First-principles data

According to DD-PBE0 on HSE06 geometries, the Si vacancy adjacent to vanadium substituting for Si in 4H-silicon carbide (P6_3mc, no. 186) (4H polytype, charge -1, spin 1, on the hexagonal site of Si and the quasi-cubic site of Si, about Cs symmetry, nucleus: Si with 4 C at 1.84 to 1.90 Å, 1.84 Å from the atom with the most spin) (remark: the isotropic part lacks core polarization) has an isotropic ²⁹Si hyperfine coupling a of 12.3 MHz and an axial ²⁹Si hyperfine coupling b (A∥ = a + 2b) of 0.13 MHz.